LaHoZn2 in Fm-3m | PBEsol, Reuss's bound at 300 K | Reuss bulk modulus at 300 K by PBEsol 57 GPa